{"compound": "PtNiGeSi(100) surface", "space_group": "Pmn2₁", "system": "3.5 Å slab", "method": "DFT-PBEsol", "work function [eV]": 4.83}
{"compound": "zinc-blende CdS", "space_group": "F-43m", "system": "neutral Cd vacancy, 32-atom cell, S-rich", "method": "DFT-PBEsol", "E_form [eV]": 2.81}
{"compound": "In₂GaTe₂Se(112̄0) surface", "space_group": "P3m1", "system": "4.2 Å slab", "method": "DFT-PBEsol", "work function [eV]": 4.67}
{"compound": "2H-CuInO₂", "method": "DFT-PBE", "cell parameter a [Å]": 3.360, "lattice parameter c [Å]": 11.64}
{"compound": "Pb2F2ClBr", "space_group": "P4mm", "system": "S substituting for Cl, 1 in 4", "method": "RPBE", "total magnetization of the cell [Bohr magnetons]": 1, "maximum local spin moment [Bohr magnetons]": 0.499}
{"compound": "TaPO₅", "space_group": "C2/m", "method": "DFT-PBEsol", "ΔH_f [eV per atom]": -2.53}
{"compound": "InGa2Te3", "system": "sheet", "method": "DFT-PBEsol", "ΔH_f [eV per atom]": -0.29}
{"compound": "anti-CdCl2-type Cs₂O(112̄0) surface", "system": "4.1 Å slab", "method": "optB88-vdW", "ionisation energy [eV]": 2.34}
{"compound": "PbSe", "space_group": "Cmcm", "system": "sheet, 3 layers", "method": "rev-vdW-DF2", "ionisation energy [eV]": 4.64}
{"compound": "Sn4SiGe3O16", "space_group": "Immm", "method": "MACE-MPA-0 (machine-learned potential)", "ΔH_f [eV per atom]": -1.86}
{"compound": "In₂Ga₃AlN₆ (indium gallium aluminum nitride)", "space_group": "P3m1", "system": "neutral N vacancy (site 1 of 6), periodic cell with 48 atoms", "method": "DFT-PBEsol", "remark": "doubtful", "total magnetization of the cell [Bohr magnetons]": 0.250, "maximum local spin moment [Bohr magnetons]": 0.010}
{"compound": "ordered Si₀.₁₂₅Ge₀.₈₇₅", "space_group": "R3", "method": "DFT-PBE", "average DOS within approximately ±0.4 eV of the Fermi level [states/eV per atom]": 0.201, "mixing energy relative to Si and Ge in the Ia3̄ structure [meV per atom]": 11.98}
{"compound": "InGa₅P₆ (indium gallium phosphide)", "space_group": "P1", "system": "neutral P vacancy (site 3 of 6), periodic cell with 24 atoms", "method": "rSCAN", "remark": "doubtful", "total magnetization of the cell [Bohr magnetons]": 0.444, "maximum local spin moment [Bohr magnetons]": 0.062}
{"compound": "SrCaTi₂O₆ (strontium calcium titanium oxide)", "space_group": "I4̄2m", "system": "(100) slab, 5.4 Å slab", "method": "DFT-PBE", "conduction band minimum below the vacuum level [eV]": 2.31}
{"compound": "ordered MgSe₀.₄Te₀.₆(100) surface", "space_group": "C2/m", "system": "13.7 Å slab", "method": "DFT-r2SCAN", "conduction band minimum below the vacuum level [eV]": 3.67}
{"compound": "AcN (actinium nitride)", "space_group": "P6₃mc", "system": "Ge incorporated on the N sublattice, sublattice concentration 1/24", "method": "DFT-r2SCAN", "substitution energy E_sub [eV]": 2.83}